Calculated properties

CHGNet 0.3.0 (machine-learned potential) gives AlAs3In3Sb (Pmm2, no. 25) (at p = 2 GPa) (remark: doubtful: it relaxed to a cell whose proportions differ from the given one's by over 8%) a lowest optical phonon at the zone centre (negative if imaginary) of -26.86 cm⁻¹.
DFT-PBEsol gives LaLiTe2 (R-3m, no. 166) a bulk modulus of 33 GPa.
DFT-PBEsol gives BiCdCs (P4/nmm, no. 129) a bulk modulus of 16 GPa.
DFT-PBEsol predicts that Ba2CaNbO6 (C2/m, no. 12) (uniaxially strained by -3% along [100]) has a computed band gap of 0.00 eV.
DFT-PBEsol gives B2CSe (I-42d, no. 122) (at p = 5 GPa) (remark: without LO-TO splitting) a top optical phonon of 1009 cm⁻¹.
vdW-DF-C09 gives AuF6Na (R-3, no. 148) an energy of formation of -1.52 eV per atom.
DFT-PBEsol gives LaYMo2B2N2 (P4mm) (remark: without LO-TO splitting) a top optical phonon of 1083 cm⁻¹.
DFT-PBEsol gives Ce3P4 (R-3m, no. 166) a volume of 22.6 Å³ per atom.
DFT-r2SCAN predicts that spinel N4Sn3 has a lowest optical phonon at the zone centre (negative if imaginary) of 106.2 cm⁻¹, a mean lattice thermal conductivity at 300 K of 43.73 W/(m K) and a mean lattice thermal conductivity at 300 K with a single isotope of each element of 46.67 W/(m K).
mTASK predicts that AlAsGaIn2Sb3 (P1, no. 1) (-2% biaxial strain parallel to (001)) has a computed smallest direct gap of 1.125 eV.
DFT-PBEsol predicts that AsRbSn (P3m1, no. 156) (remark: without LO-TO splitting) has a top optical phonon of 207 cm⁻¹.
DFT-r2SCAN predicts that Be5Ti (P6/mmm, no. 191) has an energy of formation of -0.22 eV per atom.
HISS predicts that AcLuS3 (Cmcm, no. 63) has a volume of 24.7 Å³ per atom.
DFT-PBEsol predicts that tetragonal LaVO4 (I41/amd) has a mean lattice thermal conductivity at 300 K of 7.705 W/(m K), a lattice thermal conductivity across the c axis at 300 K of 6.829 W/(m K), a lattice thermal conductivity along the c axis at 300 K of 9.458 W/(m K) and a mean lattice thermal conductivity at 300 K with a single isotope of each element of 7.711 W/(m K).
MACE-MPA-0 (machine-learned potential) predicts that Ta2Nb2AsN3 (Pmm2) (+1.6% biaxial strain in the (001) plane) (remark: doubtful: it relaxed to a cell whose proportions differ from the given one's by over 8%; without LO-TO splitting) has a top optical phonon of 450 cm⁻¹.
DFT-HSE06 predicts that CoIr3Sb4Te4 (R3, no. 146) has a lowest optical phonon at the zone centre (negative if imaginary) of 93.79 cm⁻¹.